Relaxed structures from a DFT study of interstitial Cu at the Al core of the 30° Shockley partial in AlSb (F-43m)

They can include metastable forms and reference structures, such as a clean host or a free molecule. Learned potentials proposed many of the starting structures, and made any amorphous part.

The defect in the dipole's cell (Al288CuSb288, net moment 1 μB), relaxed in r2SCAN:
577
Lattice="23.3494 -21.4254 1.0394 22.1577 21.4254 -0.9375 0 0 17.4789" pbc="T T T"
Sb 13.613 10.246 -0.401
Al 16.156 11.125 -0.262
Al 31.297 11.15 -0.327
Sb 18.73 6.681 -0.214
Sb 26.31 6.674 -0.179
Al 21.258 7.563 -0.178
Al 28.824 7.561 -0.237
Sb 21.232 10.238 -0.189
Sb 28.793 10.231 -0.238
Al 23.757 11.126 -0.183
Sb 16.187 13.81 -0.231
Al 18.728 14.696 -0.152
Al 26.281 14.695 -0.173
Al 26.38 4.003 -0.123
Sb 23.761 13.801 -0.142
Sb 18.79 17.374 -0.057
Sb 26.31 17.369 -0.088
Al 16.548 0.446 0.035
Al 24.005 0.437 0.035
Al 21.33 18.283 -0.03
Sb 14.085 -0.48 0.097
Al 29.254 -3.114 0.238
Al 14.127 -3.159 0.286
Sb 31.915 -7.551 0.422
Sb 34.434 -3.909 0.362
Al 11.686 -6.841 0.502
Sb 11.693 -4.212 0.508
Sb 9.14 -7.623 0.648
Al 34.465 -6.664 0.553
Al 6.661 -3.139 0.785
Al 37.085 -3.084 0.923
Sb 6.727 -0.45 0.969
Al 4.271 0.476 1.057
Sb 44.878 -0.461 1.178
Al 42.388 0.459 1.241
Sb 4.612 3.138 1.328
Sb 37.306 -0.384 1.396
Al 7.185 3.999 1.407
Cu 35.001 -1.546 1.468
Sb 7.24 6.684 1.5
Al 37.58 4.077 1.615
Sb 37.622 6.737 1.657
Al 9.792 7.539 1.698
Sb 12.435 3.063 1.82
Sb 35.069 3.254 1.792
Al 32.586 7.625 1.804
Sb 32.57 10.282 1.832
Al 12.345 11.154 1.763
Al 14.961 3.994 1.946
Sb 14.91 6.676 1.865
Sb 30.095 6.681 1.939
Sb 17.431 10.243 1.935
Al 30.15 4.007 2.001
Sb 22.526 6.674 2.015
Al 17.445 7.563 1.957
Al 25.046 7.561 2.006
Sb 25.015 10.233 1.998
Al 19.965 11.128 1.993
Al 27.533 11.12 1.955
Sb 19.981 13.805 2.035
Sb 27.526 13.789 1.994
Sb 10.409 -0.663 2.084
Sb 32.685 -0.455 2.105
Sb 20.076 3.114 2.062
Sb 27.648 3.112 2.066
Al 22.595 4.001 2.077
Al 22.511 14.699 2.053
Sb 22.561 17.375 2.147
Al 25.088 18.284 2.122
Sb 25.306 -0.458 2.217
Al 12.795 0.427 2.24
Al 20.241 0.445 2.23
Al 27.811 0.444 2.178
Sb 17.741 -0.452 2.268
Sb 20.398 -18.29 2.4
Al 22.923 -17.388 2.364
Sb 22.993 -14.713 2.445
Al 22.991 -6.688 2.447
Sb 22.928 -4.015 2.371
Al 17.874 -3.124 2.394
Al 25.446 -3.128 2.378
Al 17.976 -13.804 2.507
Al 25.523 -13.824 2.456
Sb 17.979 -11.135 2.533
Sb 25.547 -11.147 2.484
Al 28.08 -10.266 2.533
Al 20.496 -10.248 2.484
Sb 20.472 -7.576 2.464
Sb 28.07 -7.586 2.5
Al 15.423 -6.702 2.542
Sb 15.375 -4.03 2.481
Sb 30.538 -4.022 2.471
Al 33.062 -3.127 2.547
Al 30.602 -6.701 2.586
Al 10.401 -3.257 2.646
Sb 33.166 -11.184 2.689
Al 12.94 -10.288 2.67
Sb 12.927 -7.631 2.701
Al 35.05 0.751 2.681
Sb 35.73 -7.567 2.767
Al 7.88 -6.746 2.85
Sb 7.89 -4.087 2.923
Al 38.281 -6.715 2.99
Sb 38.336 -4.034 3.093
Al 8.178 0.436 3.084
Al 40.898 -3.144 3.18
Sb 3.069 -0.459 3.241
Al 0.583 0.459 3.304
Sb 41.143 -0.471 3.409
Al 38.669 0.437 3.608
Sb 8.497 3.079 3.582
Sb 38.802 3.126 3.765
Al 11.076 3.904 3.939
Sb 11.074 6.612 3.913
Al 36.37 7.616 3.862
Al 33.873 4.184 3.998
Sb 33.832 6.82 3.992
Al 13.608 7.544 4.027
Sb 13.614 10.243 3.974
Al 31.311 11.145 4.039
Al 28.831 7.573 4.128
Sb 28.799 10.242 4.129
Al 16.154 11.128 4.111
Sb 16.181 13.814 4.15
Sb 16.259 3.108 4.17
Sb 31.432 3.11 4.169
Al 18.788 4 4.228
Al 26.38 4.003 4.246
Sb 18.725 6.676 4.157
Sb 26.318 6.675 4.187
Al 21.253 7.561 4.193
Sb 21.232 10.237 4.18
Al 23.757 11.128 4.187
Sb 23.768 13.804 4.227
Al 18.721 14.697 4.225
Al 26.291 14.7 4.195
Sb 23.872 3.11 4.27
Sb 18.777 17.375 4.328
Sb 26.339 17.378 4.279
Al 21.316 18.281 4.347
Sb 21.535 -0.453 4.409
Sb 29.037 -0.459 4.4
Al 16.433 0.441 4.426
Al 24.036 0.44 4.391
Al 31.536 0.425 4.389
Sb 24.164 -18.289 4.543
Al 21.656 -3.124 4.546
Sb 13.92 -0.47 4.521
Al 19.156 -17.39 4.605
Al 26.706 -17.389 4.559
Sb 26.782 -14.712 4.644
Al 21.737 -13.82 4.638
Sb 24.26 -7.58 4.641
Al 19.209 -6.689 4.649
Sb 19.148 -4.018 4.578
Sb 26.729 -4.024 4.585
Al 29.251 -3.123 4.634
Sb 19.216 -14.713 4.677
Al 29.325 -13.833 4.714
Sb 21.753 -11.143 4.667
Sb 29.359 -11.147 4.732
Al 16.722 -10.25 4.728
Al 24.278 -10.256 4.665
Sb 16.698 -7.583 4.714
Al 26.788 -6.699 4.672
Al 14.102 -3.14 4.66
Sb 14.216 -11.157 4.827
Sb 31.913 -7.565 4.794
Sb 34.482 -3.919 4.784
Al 31.9 -10.263 4.851
Al 11.644 -6.71 4.877
Al 34.446 -6.629 4.905
Sb 11.606 -4.03 4.887
Sb 9.139 -7.617 5.017
Al 6.706 -3.149 5.151
Al 37.066 -3.109 5.271
Sb 6.918 -0.466 5.283
Al 35.107 0.722 5.289
Al 4.409 0.453 5.396
Sb 44.821 -0.462 5.57
Al 42.329 0.452 5.649
Sb 4.633 3.126 5.69
Sb 37.41 -0.483 5.757
Al 7.197 3.993 5.76
Sb 7.248 6.679 5.86
Al 37.605 4.097 5.971
Sb 37.63 6.753 6.029
Sb 35.114 3.249 6.134
Al 9.796 7.538 6.064
Al 12.343 11.164 6.133
Sb 12.403 3.046 6.202
Sb 14.901 6.661 6.239
Al 32.581 7.633 6.206
Sb 32.568 10.288 6.216
Al 14.943 3.974 6.323
Al 30.144 4.012 6.338
Sb 30.09 6.686 6.305
Al 17.438 7.554 6.327
Sb 17.429 10.235 6.304
Al 27.532 11.117 6.325
Sb 20.081 3.115 6.43
Sb 27.643 3.11 6.434
Al 22.599 4.001 6.446
Sb 22.528 6.674 6.383
Al 25.048 7.56 6.372
Sb 25.014 10.231 6.366
Al 19.963 11.122 6.362
Sb 19.985 13.8 6.402
Sb 27.522 13.785 6.367
Al 22.513 14.697 6.42
Sb 32.968 -0.404 6.504
Sb 22.57 17.373 6.509
Al 25.095 18.286 6.482
Sb 17.766 -0.456 6.59
Sb 25.277 -0.462 6.6
Al 20.26 0.446 6.572
Al 27.774 0.439 6.572
Al 22.913 -17.389 6.739
Sb 22.924 -4.017 6.745
Al 12.646 0.41 6.721
Sb 20.386 -18.294 6.777
Sb 22.989 -14.712 6.816
Al 25.518 -13.818 6.828
Sb 20.471 -7.574 6.838
Al 22.989 -6.689 6.82
Sb 15.378 -4.035 6.833
Sb 30.585 -3.995 6.843
Al 17.876 -3.127 6.752
Al 25.442 -3.131 6.75
Al 17.983 -13.796 6.877
Sb 17.981 -11.129 6.906
Sb 25.548 -11.14 6.854
Al 28.083 -10.257 6.905
Al 20.498 -10.245 6.857
Sb 28.08 -7.576 6.87
Al 15.428 -6.706 6.901
Al 33.116 -3.06 6.896
Al 12.939 -10.29 7.015
Sb 12.93 -7.634 7.014
Al 30.614 -6.68 6.952
Sb 33.167 -11.187 7.059
Sb 35.713 -7.561 7.123
Al 7.876 -6.755 7.225
Al 10.384 -3.257 7.163
Sb 7.873 -4.098 7.319
Al 38.26 -6.705 7.367
Sb 38.308 -4.022 7.476
Al 40.869 -3.135 7.559
Sb 3.108 -0.455 7.556
Al 0.618 0.459 7.634
Al 8.024 0.464 7.567
Sb 10.395 -0.657 7.713
Sb 41.055 -0.457 7.826
Al 38.559 0.483 7.988
Sb 8.465 3.1 7.965
Sb 38.787 3.154 8.143
Al 36.364 7.621 8.233
Al 11.059 3.909 8.318
Sb 11.067 6.615 8.286
Sb 13.612 10.244 8.341
Al 33.86 4.068 8.35
Sb 33.853 6.735 8.354
Al 13.603 7.546 8.396
Al 31.297 11.149 8.411
Sb 16.273 3.109 8.538
Sb 31.387 3.141 8.532
Sb 18.729 6.681 8.526
Al 28.824 7.561 8.499
Sb 28.793 10.231 8.499
Al 16.154 11.125 8.478
Sb 16.184 13.808 8.51
Al 31.589 0.482 8.629
Sb 23.871 3.108 8.642
Al 18.794 4.007 8.595
Al 26.382 4.002 8.616
Sb 26.311 6.673 8.558
Al 21.257 7.563 8.562
Sb 21.232 10.238 8.551
Al 23.757 11.126 8.557
Sb 23.761 13.801 8.599
Al 18.724 14.695 8.588
Al 26.281 14.695 8.566
Sb 29.09 -0.452 8.74
Sb 18.789 17.372 8.682
Sb 26.31 17.369 8.652
Al 21.329 18.281 8.71
Sb 14.084 -0.48 8.837
Sb 21.5 -0.453 8.788
Al 16.547 0.446 8.774
Al 24.006 0.437 8.769
Sb 24.174 -18.29 8.906
Al 26.714 -17.391 8.918
Sb 19.135 -4.015 8.949
Al 21.645 -3.123 8.916
Al 19.149 -17.388 8.981
Sb 19.215 -14.711 9.049
Sb 26.785 -14.713 9.007
Al 21.735 -13.819 9.01
Sb 21.756 -11.143 9.037
Al 24.28 -10.254 9.036
Sb 24.265 -7.578 9.011
Al 19.198 -6.687 9.021
Al 26.791 -6.693 9.039
Sb 26.737 -4.017 8.951
Al 14.126 -3.158 9.026
Al 29.262 -3.118 8.989
Al 29.329 -13.841 9.079
Sb 29.36 -11.153 9.099
Al 16.712 -10.25 9.1
Sb 16.685 -7.58 9.087
Sb 14.197 -11.14 9.198
Al 31.898 -10.263 9.218
Sb 31.91 -7.565 9.162
Al 11.687 -6.841 9.241
Sb 11.692 -4.212 9.247
Sb 34.466 -3.916 9.155
Al 34.441 -6.622 9.269
Sb 9.14 -7.624 9.387
Al 6.661 -3.139 9.525
Al 37.025 -3.068 9.653
Sb 6.728 -0.45 9.709
Al 4.272 0.476 9.796
Sb 44.884 -0.463 9.916
Al 42.394 0.45 9.979
Sb 37.19 -0.408 10.114
Sb 4.612 3.138 10.068
Al 7.185 3.999 10.146
Sb 7.24 6.684 10.239
Al 37.579 4.087 10.361
Sb 37.622 6.745 10.399
Al 9.792 7.54 10.437
Sb 35.071 3.265 10.545
Al 32.584 7.629 10.544
Al 12.342 11.165 10.501
Sb 12.435 3.064 10.56
Sb 14.909 6.677 10.606
Sb 32.57 10.285 10.572
Al 14.961 3.995 10.687
Al 30.15 4.013 10.739
Sb 30.093 6.686 10.677
Al 17.444 7.564 10.697
Al 25.047 7.561 10.744
Sb 17.43 10.244 10.676
Sb 25.015 10.233 10.737
Al 19.964 11.128 10.733
Al 27.534 11.12 10.693
Sb 27.527 13.789 10.733
Sb 10.409 -0.663 10.824
Sb 20.077 3.114 10.801
Sb 27.649 3.111 10.804
Al 22.596 4 10.815
Sb 22.527 6.673 10.754
Sb 19.98 13.805 10.775
Al 22.51 14.698 10.793
Sb 32.738 -0.452 10.856
Al 27.803 0.441 10.913
Sb 22.56 17.374 10.887
Al 25.087 18.283 10.863
Sb 17.742 -0.452 11.007
Sb 25.299 -0.458 10.953
Al 12.795 0.427 10.98
Al 20.243 0.445 10.968
Sb 20.4 -18.296 11.14
Al 22.922 -17.389 11.104
Sb 22.925 -4.016 11.109
Al 17.875 -3.124 11.133
Al 25.442 -3.128 11.113
Sb 22.993 -14.714 11.184
Al 17.976 -13.8 11.247
Al 25.523 -13.825 11.196
Sb 25.547 -11.147 11.224
Al 20.496 -10.247 11.224
Sb 20.472 -7.575 11.203
Sb 28.07 -7.586 11.239
Al 22.991 -6.688 11.187
Sb 15.376 -4.029 11.221
Sb 30.557 -4.014 11.213
Sb 17.979 -11.132 11.273
Al 28.079 -10.265 11.272
Al 15.423 -6.701 11.282
Al 30.6 -6.692 11.318
Al 33.079 -3.077 11.258
Al 35.05 0.727 11.343
Sb 33.166 -11.185 11.428
Al 12.939 -10.285 11.411
Sb 12.927 -7.628 11.441
Al 10.402 -3.257 11.386
Sb 35.716 -7.56 11.485
Al 7.881 -6.747 11.589
Al 38.265 -6.707 11.722
Sb 7.89 -4.087 11.662
Sb 38.325 -4.026 11.811
Al 8.179 0.436 11.824
Al 40.888 -3.144 11.914
Sb 3.071 -0.459 11.981
Al 0.585 0.458 12.042
Sb 41.146 -0.475 12.144
Al 38.656 0.405 12.241
Sb 8.497 3.079 12.322
Sb 38.802 3.103 12.492
Al 36.367 7.619 12.601
Al 11.076 3.905 12.679
Al 33.864 4.19 12.737
Sb 11.074 6.614 12.652
Sb 33.829 6.826 12.734
Sb 13.612 10.25 12.712
Al 13.607 7.549 12.767
Al 31.311 11.145 12.779
Sb 16.26 3.108 12.91
Sb 31.422 3.117 12.908
Sb 18.726 6.676 12.896
Sb 26.318 6.676 12.927
Al 21.254 7.561 12.932
Al 28.83 7.575 12.866
Sb 21.232 10.237 12.919
Sb 28.799 10.244 12.868
Al 16.152 11.134 12.85
Al 23.758 11.128 12.926
Sb 16.175 13.82 12.883
Al 26.291 14.7 12.934
Sb 23.872 3.11 13.009
Al 18.789 4 12.968
Al 26.38 4.003 12.982
Sb 23.769 13.804 12.966
Al 18.718 14.697 12.963
Sb 26.339 17.377 13.018
Sb 21.534 -0.453 13.149
Sb 29.013 -0.458 13.142
Al 24.034 0.44 13.129
Al 31.505 0.426 13.051
Sb 18.773 17.374 13.063
Al 21.313 18.281 13.086
Al 16.434 0.441 13.166
Sb 24.165 -18.29 13.282
Al 19.147 -17.396 13.34
Al 26.706 -17.389 13.299
Sb 19.148 -4.018 13.317
Sb 26.72 -4.025 13.321
Al 21.655 -3.124 13.285
Sb 13.921 -0.469 13.26
Sb 19.216 -14.718 13.414
Sb 26.782 -14.711 13.384
Al 21.735 -13.822 13.377
Sb 21.752 -11.145 13.406
Al 24.277 -10.257 13.404
Sb 24.259 -7.582 13.381
Al 19.209 -6.689 13.389
Al 26.786 -6.699 13.409
Al 14.102 -3.14 13.399
Al 29.237 -3.12 13.352
Al 29.325 -13.832 13.453
Sb 29.359 -11.146 13.47
Al 16.721 -10.249 13.468
Sb 16.698 -7.582 13.454
Sb 31.913 -7.563 13.526
Sb 34.475 -3.911 13.505
Sb 14.215 -11.154 13.568
Al 31.899 -10.261 13.587
Al 11.644 -6.709 13.617
Al 34.441 -6.618 13.627
Sb 11.607 -4.029 13.627
Sb 9.139 -7.616 13.757
Al 6.706 -3.149 13.89
Al 37.054 -3.104 13.987
Sb 6.917 -0.466 14.023
Al 35.106 0.736 13.955
Al 4.408 0.453 14.137
Sb 44.822 -0.462 14.309
Sb 37.406 -0.478 14.437
Al 42.33 0.452 14.377
Sb 4.633 3.127 14.43
Al 7.197 3.995 14.5
Sb 7.249 6.681 14.599
Al 37.605 4.089 14.691
Sb 37.632 6.746 14.763
Al 9.797 7.54 14.803
Sb 12.404 3.047 14.942
Sb 35.114 3.243 14.864
Al 32.58 7.635 14.947
Al 12.342 11.17 14.873
Sb 14.901 6.662 14.977
Sb 30.087 6.692 15.046
Sb 17.429 10.237 15.042
Sb 32.568 10.29 14.958
Al 14.944 3.975 15.062
Al 30.138 4.02 15.069
Sb 22.529 6.673 15.123
Al 17.438 7.555 15.066
Al 25.048 7.56 15.111
Sb 25.015 10.231 15.106
Al 19.964 11.123 15.102
Al 27.533 11.117 15.065
Sb 19.984 13.801 15.14
Sb 27.522 13.785 15.107
Sb 32.954 -0.38 15.191
Sb 20.082 3.115 15.17
Sb 27.639 3.113 15.173
Al 22.599 4.001 15.185
Al 22.513 14.698 15.159
Sb 22.569 17.374 15.248
Al 25.095 18.287 15.221
Sb 17.767 -0.456 15.33
Sb 25.269 -0.461 15.343
Al 20.261 0.446 15.313
Al 27.762 0.443 15.309
Sb 20.386 -18.295 15.511
Al 22.913 -17.389 15.477
Sb 22.922 -4.018 15.485
Al 17.877 -3.127 15.492
Al 25.438 -3.13 15.487
Al 12.646 0.411 15.461
Sb 22.989 -14.713 15.555
Al 17.982 -13.798 15.612
Al 25.519 -13.818 15.567
Sb 17.981 -11.13 15.645
Sb 25.549 -11.14 15.593
Al 28.083 -10.257 15.643
Al 20.497 -10.246 15.596
Sb 20.47 -7.575 15.578
Sb 28.082 -7.575 15.609
Al 15.428 -6.706 15.641
Al 22.988 -6.69 15.559
Sb 15.379 -4.035 15.573
Sb 30.563 -3.993 15.568
Al 33.072 -3.025 15.572
Al 30.615 -6.677 15.681
Sb 33.168 -11.183 15.796
Al 12.939 -10.289 15.756
Sb 12.93 -7.633 15.755
Sb 35.713 -7.546 15.853
Al 10.384 -3.256 15.903
Al 7.876 -6.755 15.964
Al 38.263 -6.702 16.106
Sb 7.874 -4.098 16.059
Sb 38.303 -4.013 16.195
Al 40.872 -3.134 16.297
Sb 3.106 -0.454 16.296
Al 8.024 0.464 16.307
Al 0.616 0.46 16.374
Sb 10.395 -0.656 16.453
Sb 41.062 -0.458 16.561
Al 38.569 0.483 16.634
Sb 8.465 3.101 16.705
Sb 38.784 3.149 16.872
Sb 11.067 6.616 17.025
Al 36.367 7.615 16.967
Al 11.06 3.91 17.057
Al 33.859 4.063 17.071
Sb 33.855 6.731 17.094
Al 13.604 7.546 17.134
Al 31.58 0.493 17.304
Sb 16.273 3.108 17.277
Sb 31.382 3.149 17.265
Al 18.795 4.007 17.334
Sb 23.87 3.108 17.383
Sb 21.5 -0.453 17.53
Sb 29.088 -0.448 17.478
Sb 24.174 -18.289 17.645
Al 19.15 -17.391 17.715
Al 26.715 -17.389 17.658
Sb 26.787 -14.711 17.746
Al 21.735 -13.821 17.748
Sb 24.265 -7.578 17.75
Sb 19.135 -4.016 17.689
Sb 26.733 -4.017 17.69
Al 21.645 -3.124 17.657
Sb 19.213 -14.714 17.786
Al 29.332 -13.837 17.818
Sb 21.755 -11.144 17.776
Sb 29.364 -11.148 17.838
Al 16.711 -10.252 17.838
Al 24.28 -10.255 17.775
Sb 16.685 -7.582 17.827
Al 19.198 -6.688 17.76
Al 26.792 -6.694 17.777
Sb 14.197 -11.145 17.937
Al 31.905 -10.259 17.956
